{"formula": "Ga2MgSe2Te2", "sg": "C2", "xc": "r2SCAN+rVV10", "net spin moment [Bohr magnetons per atom]": 0.00}
{"formula": "Ga3Li3Ni2", "sg": "R-3m", "xc": "r2SCAN", "cell volume per atom [A^3/atom]": 12.8}
{"formula": "BCHfTa", "sg": "Cmcm", "xc": "r2SCAN", "modulus of rigidity (G) [GPa]": 178, "elastic modulus (E) [GPa]": 437}
{"formula": "Cd2Zn5Cl12", "sg": "P1", "xc": "r2SCAN+rVV10", "compression modulus [GPa]": 15}
{"formula": "CeO16Th7", "sg": "Fmmm", "xc": "r2SCAN", "modulus of rigidity (G) [GPa]": 91, "elastic modulus (E) [GPa]": 237}
{"formula": "CsN4O2Pa3", "sg": "C2/m", "xc": "r2SCAN+rVV10", "ρ [g/cm3]": 8.52, "atomisation energy per atom [eV per atom]": 6.98}
{"formula": "CdCu2GeS2Te2", "sg": "C2", "xc": "r2SCAN", "cell volume per atom [A^3/atom]": 23.9}
{"formula": "ordered AlSb0.5As0.5", "sg": "C2", "xc": "r2SCAN+rVV10", "enthalpy of formation [eV per atom]": -0.40}
{"formula": "Al3CuO6", "sg": "R-3", "xc": "r2SCAN+U", "ρ [g/cm3]": 4.56, "energy above the convex hull of competing phases [meV atom⁻¹]": 62}
{"formula": "TlBi11O6F24", "sg": "P1", "xc": "r2SCAN+rVV10", "modulus of rigidity (G) [GPa]": 32, "elastic modulus (E) [GPa]": 83}
{"formula": "In3N", "sg": "Pm-3m", "xc": "r2SCAN", "net spin moment [Bohr magnetons per atom]": 0.00}
{"formula": "delafossite CuLaO2", "sg": "R-3m", "xc": "r2SCANh", "computed minimum direct band gap [eV]": 3.67, "ρ [g/cm3]": 5.40, "energy above the convex hull of competing phases [meV atom⁻¹]": 5}
{"formula": "ordered Ga0.25Al0.75P", "sg": "P2_1/c", "xc": "r2SCAN+rVV10", "net spin moment [Bohr magnetons per atom]": 0.00}
{"formula": "Hf12N13", "sg": "R-3", "xc": "r2SCAN", "ρ [g/cm3]": 12.95, "energy above the convex hull of competing phases [meV atom⁻¹]": 2, "atomisation energy per atom [eV per atom]": 7.45, "total DOS at the Fermi energy [per eV per atom]": 0.23}
{"formula": "AlB4Ta2Ti", "sg": "P6_3/mmc", "xc": "r2SCAN", "enthalpy of formation [eV per atom]": -0.75}
{"formula": "Na2PdPtIn", "sg": "Cc", "xc": "r2SCAN+rVV10", "ρ [g/cm3]": 7.11, "energy above the convex hull of competing phases [meV atom⁻¹]": 110, "atomisation energy per atom [eV per atom]": 3.37, "total DOS at the Fermi energy [per eV per atom]": 0.32}
{"formula": "GeNTi2", "sg": "P6_3/mmc", "case": "O as a dilute alloying solute", "xc": "r2SCAN", "solution energy of O on the N site [eV]": -3.48, "enthalpy of solution of O substituting for N at the solubility limit [eV]": 0.87, "relaxation volume of O on the N site [Å^3]": 0.2}
{"formula": "BCdMg", "sg": "P-3m1", "xc": "r2SCAN", "net spin moment [Bohr magnetons per atom]": 0.00}
{"formula": "Bi5GaO21Si6", "sg": "P1", "xc": "B3LYP", "net spin moment [Bohr magnetons per atom]": 0.00}
{"formula": "Te4Ti", "sg": "P4/mcc", "xc": "r2SCAN", "cell volume per atom [A^3/atom]": 30.2}
{"formula": "8H-ZnS", "sg": "P63mc", "xc": "HSE06", "computed minimum direct band gap [eV]": 3.30, "ρ [g/cm3]": 4.05, "energy above the convex hull of competing phases [meV atom⁻¹]": -604, "observed": "band gap 3.83 eV (8H); ZnS (wurtzite, P63mc): density 4.09 g/cm³ (natural mineral)"}
{"formula": "As6Na2Si7", "sg": "C2/m", "xc": "HSE06", "computed minimum direct band gap [eV]": 1.34}
{"formula": "CsS6Ta2W", "sg": "P6_3/mcm", "xc": "r2SCAN", "compression modulus [GPa]": 44}
{"formula": "(331) Al7Cu24Ti surface", "sg": "Fm-3m", "xc": "r2SCAN", "surface energy [J m⁻²]": 1.71}
{"formula": "(0001) Cr5Mn2O12Sb surface", "sg": "P-3m1", "xc": "r2SCAN+U", "remark": "may be polar", "surface energy [J m⁻²]": 0.86}
{"formula": "Ag8AuBi7Cl48Cs16", "sg": "I4/mmm", "xc": "r2SCAN", "net spin moment [Bohr magnetons per atom]": 0.00}
{"formula": "LiCa7Mg16F48", "sg": "P1", "xc": "r2SCAN", "remark": "the magnetic order is undecided", "maximum local magnetic moment [μB]": 0.47}
{"formula": "Rb2GeBr4", "sg": "Pnma", "case": "(010) surface", "xc": "r2SCAN", "ionization potential (IP) [eV]": 6.29}
{"formula": "(11-20) Co4Ga7Zn3 surface", "sg": "P6_3/mmc", "xc": "r2SCAN+rVV10", "surface energy [J m⁻²]": 1.37}
{"formula": "HoP2Rh2", "sg": "I4/mmm", "case": "temperature: 1600", "xc": "PET-OMat", "maximum minus minimum axial CTE (300–1600 K, uMLIP MD) [ppm/°C]": 15.1}
{"formula": "Ca3NTe", "sg": "Pm-3m", "case": "(100) surface", "xc": "r2SCAN", "surface energy [J m⁻²]": 0.30}
{"formula": "Al2As2Ir3Pd2RbZr2", "sg": "P6_3/mmc", "xc": "r2SCAN", "enthalpy of formation [eV per atom]": -0.93}